DFT results

Formula, Space group, System, Theory, Remark, Result
TlInSe2O6F2, Pm, -, PBEsol+D3(BJ), -, volume 15 Å3/atom
Co₂CuAl, Fmmm, -, DFT-r2SCAN, -, DOS near E_F (about ±0.4 eV) 0.476 states/eV per atom; degree of spin polarisation around E_F -30.92 %; largest local spin magnetic moment μ_spin 1.534 μ_B
ZnSiO3, Amm2, -, MACE-MPA-0 (machine-learned potential), -, VRH shear modulus G 43.72 GPa; E_VRH 114.5 GPa; Voigt-Reuss-Hill Poisson ratio ν_VRH 0.309; polycrystalline longitudinal elastic wave velocity v_l 6.746 km/s; polycrystalline transverse sound velocity 3.548 km/s; θ_D from the mean sound velocity 495.7 K
Hf2TiGeO8, C222, -, evGW0@PBEsol, -, calculated bandgap energy 5.6 eV
Nb₂Co, I4/mcm, ε_biax = +3% in the (110) plane, WC, -, DOS near E_F (about ±0.2 eV) 0.920 states/eV per atom
HfNbN2, P63/mmc, -, PET-MAD-S 1.6 (machine-learned potential), -, softest optical mode frequency at q = 0 (negative if unstable) 80.29 1/cm
LiHS, Ama2, fixed LiHSe cell, optPBE-vdW, -, calculated bandgap energy 3.4 eV
Ba₃TiZr₂O₉, P3̄m1, -, vdW-DF3-opt2, -, volume 14 Å3/atom
ordered InAs₀.₂₅Sb₀.₇₅, Pmm2, ε_biax = -2% in the (001) plane, PET-OMat-S (machine-learned potential), without LO-TO splitting, highest-frequency Γ mode without LO–TO splitting 195 1/cm
Co₄Sb₄TeSe₃, R3, -, MS2, -, harmonic average of the effective mass of holes over crystal directions 0.316 m_0
F, I4/m, -, DD-PBE0, -, calculated bandgap energy 13.1 eV
RbCaSbI₆, P312, ε_biax = -0.75% in the (0001) plane, PET-OMAD-S (machine-learned potential), -, "strain energy 0.234 meV/atom; average in-plane normal stress (+ tensile, − compressive) -0.099 GPa"